Relaxed structures from a DFT study of a P vacancy near the interface of Al2O3 on In-terminated InP(001)

They can include metastable forms and reference structures, such as a clean host or a free molecule. Learned potentials proposed many of the starting structures, and made any amorphous part.

A periodic cell (Al58H2In56O98P47, charge -2, net moment 1 μB), relaxed in r2SCAN:
261
Lattice="11.8136 0 0 0 11.8136 0 0.3338 0.4991 31.6408" pbc="T T T"
In 0.453 0.147 0.021
O 7.889 10.842 0.087
In 9.025 3.089 0.215
In 11.492 6.284 0.198
In 2.743 3.366 0.319
In 6.073 0.047 0.409
In 8.89 9.213 0.942
In 2.898 9.098 0.988
P 4.415 4.878 1.588
P 7.362 1.822 1.694
P 1.451 1.729 1.81
P 10.25 4.699 1.762
P 7.195 7.571 1.782
P 1.293 7.46 1.867
P 10.588 10.818 1.851
P 4.492 10.691 2.008
In 5.793 3.346 3.099
In 8.889 0.333 3.201
In 11.767 3.223 3.221
In 8.728 6.171 3.24
In 2.943 6.084 3.27
In 11.784 9.159 3.322
In 2.902 0.365 3.369
In 5.923 9.072 3.392
P 4.451 1.837 4.726
P 7.285 4.685 4.725
P 10.263 7.638 4.716
P 7.412 10.661 4.727
P 10.277 1.814 4.753
P 1.42 4.667 4.755
P 4.326 7.647 4.774
P 1.475 10.608 4.798
In 5.895 0.305 6.189
In 11.752 0.295 6.195
In 2.914 3.223 6.227
In 8.783 3.255 6.221
In 5.835 6.174 6.21
In 11.749 6.177 6.198
In 8.827 9.141 6.207
In 2.91 9.131 6.281
P 1.425 1.749 7.69
P 7.335 1.769 7.709
P 4.366 4.708 7.702
P 10.26 4.729 7.699
P 1.397 7.65 7.704
P 7.311 7.678 7.664
P 4.406 10.64 7.681
P 10.286 10.629 7.68
In 2.894 0.261 9.163
In 8.809 0.279 9.171
In 5.847 3.241 9.175
In 11.754 3.239 9.154
In 2.874 6.166 9.171
In 8.766 6.208 9.162
In 5.844 9.141 9.166
In 11.737 9.147 9.163
P 4.39 1.725 10.62
P 10.284 1.762 10.632
P 7.279 4.754 10.649
P 4.36 7.645 10.623
P 10.23 7.699 10.624
P 1.399 10.611 10.639
P 7.317 10.616 10.634
P 1.4 4.707 10.652
In 5.873 0.282 12.137
In 11.736 0.271 12.138
In 2.915 3.192 12.076
In 8.791 3.268 12.069
In 11.707 6.226 12.086
In 2.845 9.077 12.088
In 8.754 9.146 12.146
In 5.791 6.2 12.185
P 10.241 4.741 13.546
P 4.347 10.553 13.504
P 1.414 1.775 13.569
P 7.346 1.817 13.556
P 4.286 4.689 13.617
P 7.319 7.645 13.645
P 1.36 7.665 13.604
P 10.193 10.664 13.596
In 2.887 12.04 14.947
In 5.855 3.268 15.044
In 2.231 5.6 14.953
In 11.535 9.036 15.03
In 8.916 0.514 15.124
In 11.827 3.394 15.06
In 8.848 6.176 15.144
In 5.783 9.131 15.062
P 4.58 1.483 16.391
P 4.369 7.363 16.386
P 1.318 10.594 16.368
P 7.204 10.837 16.431
P 10.592 1.718 16.643
P 7.397 4.587 16.62
P 10.415 7.489 16.684
In 2.849 8.958 17.503
In 8.764 9.162 17.464
In 3.117 2.921 17.733
In 6.255 6.47 17.887
In 8.94 2.98 18.082
In 1.979 5.441 18.251
In 6.081 0.372 18.409
O 1.5 7.485 18.366
O 7.253 8.122 18.553
In 1.101 11.679 18.641
O 1.643 1.867 18.873
O 7.814 1.392 19.127
O 4.592 3.236 19.21
O 2.735 10.296 19.165
H 9.479 4.042 19.342
O 8.631 10.194 19.382
O 3.513 5.906 19.73
O 4.389 0.648 19.761
Al 0.853 8.133 19.829
O 0.862 4.532 19.919
Al 7.143 9.264 19.901
O 5.637 10.168 19.858
Al 4.78 4.731 20.039
O 6.162 5.816 19.965
O 11.247 9.145 19.956
Al 1.192 2.821 20.273
Al 10.106 10.615 20.325
Al 4.024 10.799 20.286
O 11.674 11.589 20.288
Al 4.444 2.16 20.777
Al 8.004 1.369 20.927
O 11.825 6.984 20.902
O 11.458 2.406 20.989
O 2.284 8.255 20.964
O 6.297 2.111 21.163
Al 3.175 6.779 21.197
O 9.581 0.435 21.312
O 2.675 2.867 21.264
Al 0.511 5.419 21.385
O 7.208 8.21 21.385
Al 6.277 6.681 21.534
O 4.831 3.971 21.636
Al 10.88 8.368 21.639
O 8.562 3.013 21.715
O 9.555 9.638 21.735
Al 11.408 0.748 21.845
O 3.193 10.587 21.936
Al 10.293 3.202 22.101
O 2.187 5.596 22.129
O 7.348 11.881 22.116
Al 6.762 3.613 22.156
O 4.62 6.89 22.156
O 4.315 1.071 22.359
O 10.942 4.846 22.352
Al 2.155 9.213 22.505
O 1.285 0.858 22.564
Al 3.121 4.021 22.611
O 6.966 5.396 22.558
O 9.802 7.379 22.673
Al 8.413 8.58 22.734
O 0.348 9.09 22.676
Al 5.999 0.997 22.8
Al 8.974 11.442 22.991
Al 2.881 12.041 23.021
O 10.853 11.467 23.289
O 11.016 2.251 23.417
O 6.51 2.619 23.595
Al 10.258 5.971 23.61
O 2.863 8.054 23.706
O 1.63 3.695 23.761
O 4.167 4.71 23.898
O 8.501 9.963 23.93
Al 1.084 1.996 23.966
Al 3.819 6.523 24.003
O 7.567 7.677 24.049
Al 11.82 10.238 24.017
O 8.82 1.081 24.122
O 1.845 10.34 24.202
Al 7.249 5.976 24.251
O 8.947 5.15 24.413
O 2.816 1.21 24.541
O 11.722 6.317 24.566
O 6.159 12.175 24.569
Al 7.326 1.672 24.808
Al 1.189 5.066 24.874
O 5.295 6.799 24.909
Al 10.311 1.562 25.044
Al 2.418 8.941 25.187
Al 8.15 8.912 25.337
O 0.278 1.36 25.401
Al 5.063 4.522 25.406
O 6.806 4.722 25.416
O 2.617 5.933 25.392
O 11.011 9.528 25.409
O 6.346 9.516 25.62
O 9.448 7.55 25.752
O 10.231 3.262 25.908
Al 8.546 4.068 25.851
Al 11.372 7.733 25.855
Al 6.057 11.195 26.043
Al 3.69 1.372 26.073
O 4.635 2.924 26.134
Al 5.401 8.116 26.108
O 7.825 2.451 26.253
O 1.262 8.279 26.319
O 3.727 8.746 26.319
O 1.055 4.247 26.45
O 9.739 12.208 26.436
O 4.551 11.774 26.733
O 8.595 9.673 26.927
Al 10.275 10.469 26.903
Al 0.749 0.945 27.015
O 4.535 5.279 27.029
Al 11.404 3.567 27.221
Al 2.64 5.062 27.165
O 11.132 6.524 27.193
Al 9.364 6.605 27.238
O 6.624 7.397 27.239
O 12.069 11.136 27.241
O 2.392 1.426 27.313
O 8.748 4.973 27.386
O 6.918 12.045 27.373
Al 8.449 1.172 27.527
Al 2.599 8.077 27.713
Al 4.856 3.595 27.895
O 11.527 1.978 28.017
O 1.939 6.413 28.107
Al 5.631 6.256 28.267
Al 7.673 8.791 28.277
O 3.11 3.77 28.375
O 10.816 9.401 28.444
O 4.194 7.525 28.453
Al 5.375 12.121 28.524
O 4.894 2.029 28.631
O 6.285 4.521 28.566
Al 12.101 6.12 28.58
O 6.103 9.618 28.643
O 8.837 2.559 28.68
O 8.874 7.419 28.664
Al 8.036 4.127 28.83
O 11.687 4.411 28.8
O 1.985 9.506 28.824
Al 0.385 10.386 28.811
Al 3.068 1.909 28.956
O 9.187 12.003 28.971
O 3.684 11.91 29.328
Al 10.504 1.324 29.366
Al 5.169 8.483 29.578
Al 10.02 8.366 29.705
O 11.484 7.099 29.825
O 8.466 9.472 29.792
O 6.104 7.001 29.913
Al 3.012 10.465 29.95
O 11.707 11.766 29.865
Al 8.028 11.143 29.985
O 6.444 11.993 29.992
O 1.732 2.149 30.129
Al 0.56 3.486 30.184
O 8.343 4.732 30.454
O 10.901 2.495 30.738
O 4.137 9.312 30.698
H 4.232 3.018 30.935
O 1.25 4.754 31.195
O 2.055 10.82 31.374
O 10.356 8.424 31.462
In 6.931 6.087 31.611

A periodic cell (Al58H2In56O98P47, charge -2, net moment 1 μB), relaxed in r2SCAN:
261
Lattice="11.8136 0 0 0 11.8136 0 0.3338 0.4991 31.6408" pbc="T T T"
In 6.442 5.739 0.005
In 0.499 0.162 0.079
In 8.975 3.079 0.141
O 7.869 10.869 0.111
In 2.756 3.333 0.234
In 11.5 6.316 0.166
In 6.05 0.071 0.433
In 8.91 9.251 0.905
In 2.921 9.113 0.998
P 4.512 4.78 1.544
P 7.405 1.807 1.695
P 10.277 4.668 1.688
P 1.538 1.737 1.821
P 1.349 7.43 1.836
P 7.302 7.508 1.758
P 10.635 10.802 1.848
P 4.538 10.661 2.036
In 5.888 3.301 3.148
In 8.958 0.329 3.202
In 11.812 3.22 3.192
In 3.053 6.091 3.221
In 8.835 6.114 3.254
In 0.034 9.133 3.314
In 2.963 0.349 3.398
In 5.966 9.009 3.373
P 4.539 1.796 4.736
P 10.362 1.792 4.741
P 1.543 4.635 4.678
P 7.375 4.659 4.736
P 10.354 7.599 4.703
P 7.501 10.586 4.67
P 4.414 7.595 4.776
P 1.542 10.571 4.79
In 6.001 0.239 6.176
In 11.835 0.268 6.208
In 3.003 3.2 6.228
In 8.88 3.219 6.24
In 0.068 6.14 6.167
In 5.933 6.136 6.246
In 8.919 9.102 6.209
In 2.989 9.1 6.284
P 1.525 1.719 7.676
P 7.439 1.704 7.691
P 4.469 4.657 7.708
P 10.402 4.686 7.66
P 1.501 7.601 7.695
P 7.426 7.636 7.671
P 4.51 10.593 7.662
P 10.381 10.582 7.675
In 3.009 0.23 9.161
In 8.924 0.241 9.192
In 5.967 3.182 9.192
In 11.87 3.209 9.175
In 2.974 6.113 9.189
In 8.923 6.159 9.154
In 5.943 9.098 9.176
In 11.842 9.102 9.178
P 4.481 1.698 10.629
P 10.415 1.718 10.64
P 7.478 4.664 10.617
P 4.479 7.582 10.61
P 10.381 7.616 10.645
P 1.514 10.581 10.614
P 7.425 10.574 10.629
P 1.51 4.662 10.676
In 5.979 0.254 12.137
In 3.004 3.148 12.149
In 8.984 3.23 12.145
In 5.96 6.103 12.116
In 2.922 9.001 12.068
In 8.877 9.081 12.119
In 11.914 0.277 12.166
In 11.851 6.16 12.19
P 4.447 10.487 13.44
P 10.345 10.596 13.532
P 7.47 1.77 13.574
P 4.469 4.658 13.566
P 7.428 7.579 13.59
P 1.493 1.796 13.684
P 10.455 4.634 13.689
P 1.54 7.591 13.655
In 2.959 11.929 14.894
In 5.846 9.04 14.994
In 11.722 9.041 15.012
In 8.985 0.328 15.06
In 5.955 3.244 15.055
In 8.925 6.109 15.098
In 2.68 5.695 15.218
In 0.312 3.543 15.47
P 4.808 1.273 16.307
P 7.329 10.669 16.328
P 4.452 7.401 16.372
P 1.396 10.597 16.415
P 10.465 1.694 16.634
P 7.446 4.596 16.638
P 10.465 7.475 16.612
In 8.809 9.061 17.507
In 2.825 8.837 17.572
In 0.495 5.542 17.832
In 6.238 6.458 17.911
In 0.228 0.321 18.148
In 3.34 1.941 18.076
In 8.881 2.993 18.13
O 1.306 7.553 18.336
In 6.319 11.962 18.321
O 7.238 8.119 18.61
O 1.43 1.958 18.8
O 7.797 1.393 19.154
O 4.467 3.246 19.196
O 2.911 10.064 19.166
O 8.566 10.245 19.34
H 9.53 4.017 19.366
O 3.445 5.973 19.64
O 4.14 0.747 19.738
Al 0.782 8.221 19.824
O 5.726 10.411 19.847
O 0.715 4.588 19.925
Al 7.118 9.301 19.92
Al 4.622 4.775 19.96
O 6.103 5.776 19.957
O 11.141 9.197 19.984
O 11.519 11.668 20.124
Al 1.102 2.917 20.243
Al 3.969 10.846 20.245
Al 10.014 10.642 20.312
Al 4.38 2.227 20.821
O 11.713 7.043 20.884
Al 7.936 1.408 20.955
O 11.391 2.431 21.009
O 2.172 8.265 20.991
Al 3.089 6.792 21.087
O 6.227 2.14 21.157
O 2.58 2.905 21.247
O 9.503 0.47 21.323
Al 0.431 5.49 21.371
O 7.092 8.247 21.401
Al 6.169 6.691 21.502
O 4.744 4.008 21.595
Al 10.793 8.411 21.642
Al 11.354 0.746 21.742
O 8.493 3.058 21.714
O 9.433 9.672 21.721
O 3.142 10.627 21.93
Al 10.23 3.246 22.114
Al 6.675 3.667 22.127
O 2.111 5.647 22.114
O 4.514 6.928 22.122
O 7.287 11.936 22.157
O 4.255 1.115 22.364
O 10.863 4.903 22.357
O 1.197 0.887 22.547
Al 2.096 9.243 22.486
Al 3.03 4.077 22.578
O 6.887 5.445 22.56
O 9.713 7.431 22.695
Al 8.319 8.623 22.745
O 0.274 9.135 22.678
Al 5.934 1.049 22.82
Al 8.923 11.494 22.998
Al 2.805 12.08 23.001
O 10.804 11.511 23.237
O 10.934 2.371 23.483
O 6.454 2.679 23.583
Al 10.184 6.014 23.612
O 2.802 8.115 23.715
O 1.56 3.737 23.75
Al 0.978 2.047 23.933
O 4.094 4.756 23.86
Al 3.745 6.572 23.919
O 8.449 10.014 23.939
Al 11.765 10.296 23.999
O 7.492 7.733 24.084
O 8.776 1.12 24.152
Al 7.178 6.023 24.247
O 1.778 10.391 24.21
O 2.743 1.244 24.529
O 8.877 5.215 24.456
O 6.105 0.439 24.598
O 11.647 6.373 24.571
Al 7.281 1.745 24.799
Al 1.115 5.11 24.849
O 5.211 6.832 24.872
Al 10.236 1.659 25.084
Al 2.357 8.991 25.186
Al 8.1 8.977 25.344
O 12.021 1.427 25.406
Al 4.971 4.617 25.382
O 6.72 4.79 25.433
O 2.546 5.968 25.367
O 10.955 9.602 25.406
O 6.295 9.589 25.624
O 9.388 7.631 25.776
Al 8.45 4.149 25.906
Al 11.308 7.791 25.852
Al 3.644 1.428 26.043
O 10.142 3.336 25.994
Al 5.352 8.169 26.042
O 4.547 3.009 26.124
Al 6.031 11.269 26.069
O 7.755 2.518 26.252
O 1.2 8.34 26.334
O 3.675 8.772 26.322
O 0.984 4.3 26.443
O 9.684 0.492 26.498
O 4.522 11.853 26.748
O 8.543 9.757 26.931
Al 10.224 10.548 26.881
Al 0.717 0.994 26.991
O 4.445 5.359 27.017
Al 2.568 5.111 27.125
Al 11.365 3.608 27.242
O 11.058 6.562 27.188
Al 9.292 6.67 27.245
O 6.526 7.475 27.241
O 12.028 11.194 27.239
O 2.353 1.467 27.302
O 8.608 5.075 27.444
O 6.893 12.108 27.421
Al 8.382 1.314 27.594
Al 2.556 8.118 27.707
Al 4.767 3.673 27.88
O 11.508 2.013 28.045
O 1.888 6.458 28.088
Al 5.514 6.351 28.259
Al 7.63 8.883 28.277
O 3.025 3.821 28.364
O 10.784 9.445 28.419
Al 12.053 6.16 28.549
O 4.119 7.587 28.511
Al 5.35 12.201 28.535
O 4.849 2.106 28.621
O 6.12 4.65 28.633
O 8.813 7.496 28.674
O 6.071 9.708 28.652
O 8.526 2.704 28.762
O 11.642 4.456 28.818
O 1.974 9.549 28.834
Al 0.381 10.387 28.77
Al 3.031 1.95 28.934
Al 7.847 4.283 28.907
O 9.186 12.154 29.046
O 3.656 11.972 29.338
Al 10.642 1.242 29.42
Al 5.134 8.575 29.567
Al 9.993 8.424 29.684
O 11.449 7.133 29.804
O 8.46 9.57 29.78
O 6.071 7.106 29.926
O 11.774 11.731 29.897
Al 2.993 10.524 29.963
Al 8.013 11.237 29.998
O 6.416 12.063 30.019
O 1.713 2.177 30.14
Al 0.55 3.521 30.174
O 8.102 4.866 30.606
O 10.894 2.509 30.721
O 4.135 9.39 30.709
H 4.263 3.017 30.866
O 1.271 4.769 31.188
O 10.368 8.471 31.433
O 2.084 10.853 31.422

A periodic cell (Al58H2In56O98P47, charge -1), relaxed in r2SCAN:
261
Lattice="11.8136 0 0 0 11.8136 0 0.3338 0.4991 31.6408" pbc="T T T"
In 6.446 5.704 0.002
In 0.499 0.131 0.071
O 7.896 10.847 0.093
In 8.982 3.047 0.15
In 2.752 3.299 0.224
In 11.497 6.29 0.162
In 6.066 0.029 0.421
In 8.916 9.222 0.905
In 2.929 9.077 0.998
P 4.518 4.735 1.552
P 7.415 1.761 1.706
P 10.288 4.634 1.697
P 1.543 1.7 1.822
P 1.357 7.39 1.844
P 7.314 7.472 1.766
P 10.644 10.761 1.864
P 4.555 10.621 2.036
In 8.966 0.284 3.221
In 11.818 3.177 3.201
In 5.894 3.254 3.159
In 3.06 6.045 3.235
In 8.843 6.073 3.264
In 0.043 9.087 3.328
In 2.973 0.307 3.395
In 5.974 8.968 3.382
P 1.548 4.584 4.705
P 10.364 7.55 4.727
P 7.507 10.54 4.701
P 4.542 1.748 4.755
P 10.374 1.745 4.766
P 7.385 4.613 4.752
P 4.427 7.551 4.794
P 1.557 10.529 4.803
In 5.998 0.19 6.201
In 11.849 0.214 6.227
In 0.074 6.089 6.194
In 8.928 9.05 6.233
In 3.001 3.138 6.254
In 8.885 3.171 6.257
In 5.946 6.091 6.262
In 3.003 9.057 6.298
P 1.541 1.64 7.728
P 7.44 1.658 7.72
P 4.464 4.619 7.723
P 10.406 4.63 7.698
P 1.516 7.559 7.718
P 7.441 7.58 7.712
P 4.516 10.538 7.71
P 10.402 10.521 7.706
In 8.932 0.181 9.198
In 5.949 3.14 9.196
In 11.876 3.142 9.199
In 2.988 6.08 9.214
In 8.94 6.106 9.199
In 5.957 9.042 9.212
In 11.863 9.044 9.213
In 3.004 11.951 9.235
P 7.44 4.63 10.642
P 10.424 1.638 10.666
P 4.471 1.664 10.662
P 1.509 4.631 10.69
P 4.483 7.54 10.676
P 10.435 7.54 10.704
P 1.529 10.46 10.73
P 7.458 10.506 10.664
In 5.983 0.2 12.117
In 8.964 3.176 12.105
In 8.932 9.016 12.142
In 11.907 0.204 12.221
In 2.972 3.121 12.157
In 5.969 6.078 12.177
In 2.939 8.877 12.222
In 11.879 6.07 12.276
P 7.505 1.682 13.549
P 4.437 10.498 13.479
P 4.483 4.583 13.608
P 10.392 10.468 13.639
P 1.441 1.798 13.687
P 10.418 4.535 13.682
P 7.478 7.552 13.655
P 1.633 7.347 13.884
In 3.014 0.239 14.899
In 5.966 3.083 15.029
In 5.959 9.142 14.97
In 8.957 0.237 15.074
In 8.902 5.954 15.117
In 11.873 8.965 15.108
In 0.193 3.429 15.539
In 3.111 5.626 15.562
P 1.434 10.709 16.399
P 7.221 10.784 16.441
P 4.558 1.515 16.457
P 4.642 7.551 16.459
P 10.389 1.614 16.632
P 7.392 4.532 16.643
P 10.409 7.441 16.676
In 3.026 3.311 17.434
In 2.97 9.043 17.443
In 8.783 9.171 17.517
In 6.356 6.449 17.965
In 0.353 0.532 18.13
In 8.847 2.951 18.117
In 5.984 0.404 18.409
O 1.429 7.91 18.385
O 1.498 2.238 18.598
In 11.847 6.381 18.568
O 7.352 8.104 18.643
O 7.732 1.408 19.125
O 4.38 3.34 19.102
H 9.601 4.057 19.234
O 2.689 10.113 19.3
O 8.622 10.272 19.348
O 3.412 6.036 19.639
Al 1.298 9.036 19.728
O 4.278 0.674 19.755
O 0.647 4.727 19.805
O 5.621 10.248 19.816
Al 7.136 9.324 19.919
Al 4.593 4.832 19.952
O 6.089 5.81 19.974
O 11.4 9.372 20.007
Al 1.089 3.027 20.106
O 11.562 11.834 20.08
Al 10.094 10.716 20.3
Al 3.97 10.834 20.308
Al 4.306 2.254 20.674
O 11.558 6.965 20.658
Al 7.919 1.443 20.92
O 11.409 2.542 20.947
O 6.2 2.199 21.097
Al 3.054 6.82 21.107
O 2.181 8.314 21.1
O 2.523 2.979 21.157
O 9.513 0.503 21.302
Al 0.386 5.524 21.371
O 7.12 8.261 21.394
Al 6.16 6.734 21.524
Al 10.9 8.406 21.527
O 4.697 4.033 21.553
O 9.517 9.625 21.619
O 8.488 3.089 21.663
Al 11.364 0.856 21.761
O 3.154 10.645 21.981
Al 10.22 3.282 22.083
Al 6.641 3.702 22.089
O 2.052 5.661 22.083
O 4.493 6.933 22.129
O 7.27 11.98 22.108
O 4.214 1.215 22.315
O 10.867 4.915 22.382
O 1.217 0.924 22.526
Al 3.017 4.087 22.541
O 6.863 5.462 22.554
Al 2.115 9.261 22.618
O 9.806 7.444 22.658
Al 8.408 8.612 22.688
O 0.295 9.081 22.69
Al 5.9 1.103 22.755
Al 8.923 11.533 22.971
Al 2.824 12.144 22.972
O 10.814 11.501 23.197
O 10.938 2.312 23.393
O 6.442 2.702 23.542
Al 10.184 6.048 23.636
O 1.567 3.739 23.737
O 4.093 4.756 23.845
O 2.836 8.111 23.783
Al 0.997 2.052 23.929
O 8.488 10.02 23.868
Al 3.776 6.574 23.955
O 7.555 7.734 24.033
Al 11.732 10.26 23.98
O 8.767 1.138 24.117
Al 7.154 6.043 24.247
O 1.748 10.349 24.237
O 8.869 5.222 24.442
O 6.081 0.452 24.547
O 2.742 1.231 24.527
O 11.666 6.371 24.58
Al 7.261 1.755 24.76
O 5.27 6.858 24.848
Al 1.129 5.109 24.851
Al 10.233 1.648 25.057
Al 2.357 8.987 25.248
Al 8.13 8.981 25.292
O 12.017 1.438 25.384
Al 4.978 4.543 25.36
O 6.717 4.771 25.408
O 2.564 5.958 25.374
O 10.951 9.584 25.405
O 6.317 9.586 25.582
O 9.405 7.61 25.757
O 10.152 3.328 25.948
Al 8.45 4.141 25.879
Al 11.319 7.779 25.864
Al 3.646 1.392 26.042
Al 5.372 8.179 26.044
Al 6.034 11.268 26.02
O 4.563 2.959 26.109
O 7.759 2.506 26.219
O 0.995 4.28 26.432
O 1.201 8.325 26.378
O 3.691 8.755 26.359
O 9.686 0.476 26.457
O 4.522 11.811 26.723
O 8.55 9.739 26.9
Al 10.226 10.534 26.875
Al 0.713 0.982 26.971
O 4.463 5.32 26.99
Al 2.582 5.085 27.125
Al 11.363 3.594 27.221
O 11.063 6.534 27.185
Al 9.297 6.648 27.228
O 6.531 7.461 27.234
O 12.028 11.182 27.229
O 2.353 1.438 27.293
O 8.613 5.051 27.426
O 6.894 12.092 27.383
Al 8.384 1.293 27.56
Al 2.566 8.084 27.74
Al 4.782 3.639 27.871
O 11.501 1.997 28.023
O 1.897 6.422 28.096
Al 5.527 6.322 28.248
Al 7.634 8.864 28.251
O 3.041 3.79 28.352
O 10.789 9.426 28.409
Al 12.057 6.132 28.547
O 4.128 7.538 28.531
Al 5.36 12.158 28.517
O 4.858 2.066 28.601
O 6.131 4.621 28.623
O 6.065 9.684 28.628
O 8.539 2.676 28.733
O 8.818 7.476 28.653
O 11.644 4.428 28.806
O 1.978 9.523 28.845
Al 0.387 10.368 28.759
Al 3.039 1.918 28.925
Al 7.86 4.254 28.895
O 9.196 12.122 29.006
O 3.664 11.939 29.325
Al 10.641 1.223 29.401
Al 5.15 8.546 29.566
Al 9.995 8.401 29.67
O 11.454 7.109 29.8
O 8.46 9.546 29.757
O 6.098 7.081 29.92
O 11.775 11.711 29.889
Al 3.003 10.498 29.967
Al 8.032 11.215 29.98
O 6.432 12.033 30.002
O 1.717 2.15 30.13
Al 0.549 3.493 30.163
O 8.107 4.825 30.604
O 10.892 2.483 30.71
O 4.148 9.363 30.709
H 4.265 2.995 30.852
O 1.268 4.736 31.184
O 10.361 8.441 31.424
O 2.098 10.83 31.428
